Computed values

amorphous carbon hydrogenated to 36 at.% H (model composition C₉₆H₅₄), reaction C=C + NH3 → C(NH2)-CH of one molecule with one C=C bond, at one 1.35 Å bond picked for a low transition state and for a low product, with the attacked C bonded to 1 H and 2 C, and the double bond's other C to 1 H and 2 C at angles of 118° and 126° to the bond, in the product; r2SCAN+rVV10 (remark: the glass is a bond-switching model); distance from the attacked C to the double bond's other C: 1.55 Å; r(C_attacked–N_molecule): 1.46 Å; distance between the N of the molecule and the transferred H: 2.49 Å; distance from the double bond's other C to the transferred H: 1.10 Å
dissociation of adsorbed Al(CH₃CH(CH₂)CH₃)3 into Al(CH₃CH(CH₂)CH₃)2* plus CH₃CH(CH₂)CH₃* on mixed Al/Ni-terminated NiAl(110) preloaded with 1.8 CH₂CHCH₂ per square nanometre, 1.64 nm² surface supercell; r2SCAN+rVV10//rev-vdW-DF2 (remark: the same calculation in rev-vdW-DF2 missed its lab check on clean surfaces' barriers; the barrier may be too high, as the path starts above the reactants' lowest state; the saddle has no imaginary mode on a rigid slab; the layer rearranges into a higher form than its reference, and a lower one may exist; the clean surface's value is doubtful); E_TS(covered) − E_TS(clean), both relative to the gas phase: 0.35 eV
amorphous gallium zinc oxide with an atomic Ga:Zn ratio of 1:2, O atom (bonded to 1 Ga and 3 Zn; 3.30 Å from the defect) at an O vacancy with one H 2.6 Å away (charge -1; as H on metal; the missing O was bonded to 4 Zn; the metals nearest to the vacant site are Zn at 1.5 Å, Zn at 1.6 Å, Zn at 1.8 Å, Zn at 2.1 Å and Zn at 3.5 Å); r²SCAN (remark: not checked against measurements; a learned potential made the glass; metals trap two of the electrons, and in HSE06 such forms are almost never as stable as charge +1; without the cell's charged background, about 0.2 eV higher per unit of positive charge; with the core hole its sign may differ); O 1s XPS binding energy shift (initial-state approximation) referenced to the mean of all O sites in the defect-free film: 0.17 eV; defect-induced initial-state shift in the O 1s binding energy of the same atom: -0.26 eV
zinc-blende boron nitride, Zr-on-B substitution, charge state q = 0, spin S = 1/2; r2SCAN + T-matrix (remark: not checked against measurements; leaves out scattering by the defect's spin or reorientation; the force constants are rough); lowest phonon scattering resonance frequency (sharp or broad) from phase-shift analysis: 3.4 THz